First-principles data

When MoO2F2 adsorbed on Mo(110) precovered with 10.7 F per nm² (1.12 nm² cell) is calculated with optB88-vdW//rev-vdW-DF2 (remark: the same calculation in rev-vdW-DF2 missed its lab check on clean surfaces; the layer rearranges into a higher form than its reference, and a lower one may exist; the layer has a lower arrangement that the search missed), the adsorption energy (negative values indicate binding) is -3.07 eV.
When SiH3(NMe2) adsorbed on Ge(111), with one H on each top Ge atom (coverage 0.80 per nm², intact) is calculated with r²SCAN+rVV10 (remark: not checked against measurements), the E_ads (negative for stable adsorption) is -0.29 eV.
When TaCl5 on fluorinated β-Ga2O3(010) (2.9 terminal F and 8.7 bridging F per nm²) (molecular adsorbate, areal density 0.73 nm⁻²) is calculated with RPBE-D3//r²SCAN+rVV10 (remark: not checked against measurements; the surface is metastable, as it has a lower form), the E_ads (negative for stable adsorption) is -1.38 eV.
When CH3_ad on the ruthenium (10-15) facet already bearing Cp ligands at a surface density of 1.8 nm⁻² (surface cell area 1.69 nm²) is calculated with optB88-vdW//rev-vdW-DF2 (remark: the same calculation in rev-vdW-DF2 missed its lab check on clean surfaces), the adsorption energy (negative values indicate binding) is -2.57 eV.